Calculated properties

r2SCAN+rVV10 with HSE06 band edges predicts that an Ag$_{2}$SO$_{4}$ (111)/LuTaO$_{4}$ (010) stack has a band offset VBM(film) − VBM(substrate) of 1.84 eV and a band offset CBM(film) − CBM(substrate) of -0.71 eV.

HSE06 with spin–orbit coupling gives the AlAs$_{0.25}$Sb$_{0.75}$/In$_{0.375}$Al$_{0.625}$As$_{0.5625}$Sb$_{0.4375}$ heterojunction, (001) orientation, at the in-plane lattice constant of AlAs$_{0.25}$Sb$_{0.75}$ a band offset CBM(second layer) − CBM(first layer) of -0.244 eV, a band offset VBM(first layer) − VBM(second layer) of 0.016 eV, a calculated bandgap of the first layer of 1.473 eV and a calculated bandgap of the second layer of 1.245 eV.